Computed values

When the (100) surface of WMo10 in C2/m (9.5 Å film) is calculated with DFT (PBEsol), the specific surface energy is 3.4 J/m^2. We ran DFT (PBEsol) on Ti₄ZnGe₇ in I-4m2 and found that its C33 is 197.3 GPa, its C44 is 86.81 GPa and its Hill-averaged Poisson ratio is 0.213. We ran r2SCAN+rVV10 on a neutral vacant Se site (Va(Se)) in Rb₂CoSe₂ in Ibam (30-atom cell) (remark: not the ground state) and found that its total spin magnetic moment of the cell is 16 Bohr magnetons and its maximum atom-resolved spin moment is 2.424 Bohr magnetons. When Se substituting for P in CeRu2P2 in I4/mmm (1 in 10) is calculated with HSE06 hybrid DFT, the near-Fermi-level density of states (DOS, window half-width ≈ 0.4 eV) is 0.379 states/eV per atom. When a neutral vacant Mn site (Va(Mn)) (next to 6 Mn, 4 Ta and 4 V) in TaV₂Mn₃ in P4/mmm (24-atom cell) is calculated with r2SCAN meta-GGA, the near-Fermi-level density of states (DOS, window half-width ≈ 0.4 eV) is 0.450 states/eV per atom. We ran DFT (PBEsol) on Mn substituting for Fe in La2FeAlO6 in C2/m (1 in 4) (remark: not the ground state) and found that its total spin magnetic moment of the cell is 13 Bohr magnetons and its maximum atom-resolved spin moment is 3.743 Bohr magnetons. When Hf₂Pt₃Pd in P4mm is calculated with r2SCAN+SOC (remark: doubtful: it includes the strain energy of another functional's geometry), the E_f is -1.0 eV per atom. When a (010)-oriented double perovskite strontium yttrium tantalate surface (5.9 Å film) is calculated with DFT (PBEsol), the ionisation energy is 5.0 eV.